Calculated properties

| compound | space group | theory | remark | result |
|---|---|---|---|---|
| CH₂HgN₅ | P2₁/c | HSE06 hybrid DFT | - | calculated smallest direct band-gap energy E_g,dir 4.63 eV; calculated SOC-corrected band gap 4.47 eV; calculated smallest same-k valence-to-conduction gap with SOC 4.59 eV |
| SrAu₂GeSe₂S₂ | C2 | r2SCAN meta-GGA | - | r2SCAN-calculated gap in the absence of spin-orbit effects 1.03 eV |
| barium magnesium germanide (BaMg₄Ge₂) | P4₂/mnm | r2SCAN meta-GGA | metallic, and in good metals electrons carry most of the heat | Pugh ratio (K/G) 1.48; speed of sound (longitudinal) 4.86 km/s; transverse speed of sound 2.90 km/s; average speed of sound 3.21 km/s; Debye temperature 330 K; κ_min 0.71 W/m·K |
| barium gold germanide (BaAu₂Ge) | I4̄m2 | r2SCAN meta-GGA | - | n(Ge 4p) per atom summed over filled states 3.6; centre of gravity of the occupied Ge 4p states with respect to the Fermi energy -2.62 eV |
| sodium manganese hafnium telluride (Na₂MnHfTe₄) | P2/m | r2SCAN+rVV10 | - | mean atomic volume 27.9 Å^3/atom |
| Zr₃Ru₄Al intermetallic | Pmmm | r2SCAN meta-GGA | - | mean ε2 over 800–2500 nm (interband only, no Drude term) 21 |
| Ba₃In₃Al intermetallic | C2/m | r2SCAN meta-GGA | - | elastic constant C44 27.2 GPa; elastic constant C55 17.1 GPa; elastic constant C66 8.3 GPa; elastic constant C15 -2.3 GPa; elastic constant C25 4.6 GPa; elastic constant C35 -0.5 GPa |
| Ca₆In₅ intermetallic | Immm | r2SCAN meta-GGA | - | average volume of calcium atoms by Bader partitioning 16.9 Å^3; average volume of indium atoms by Bader partitioning 46.8 Å^3 |
| MnFe₃Sb₂(PO₄)₆ | P1 | r2SCAN+U shifted to the HSE06 gap | - | RI (long-wavelength limit) 1.80; high-frequency dielectric constant ε_∞ 3.25; optical constant n at 589 nm 1.85; static electronic birefringence 0.071; Δn at 589 nm 0.081; constringence 23 |
| Hf₂CuGa₃ intermetallic | R3̄m | r2SCAN meta-GGA | - | d_NN(Cu–Ga) 2.54 Å; d_NN(Hf–Ga) 2.97 Å |
| La₂Ag₆Ga₃ intermetallic | P6̄2m | r2SCAN meta-GGA | - | n(Ga 4s) per atom summed over filled states 1.3; centre of gravity of the occupied Ga 4s states with respect to the Fermi energy -6.48 eV; n(Ga 4p) per atom summed over filled states 2.5; centre of gravity of the occupied Ga 4p states with respect to the Fermi energy -2.27 eV |
| Mn₃SbO₈ | P6₃mc | r2SCAN+U | - | average volume of manganese atoms by Bader partitioning 7.1 Å^3; average volume of antimony atoms by Bader partitioning 9.2 Å^3; average volume of oxygen atoms by Bader partitioning 12.9 Å^3 |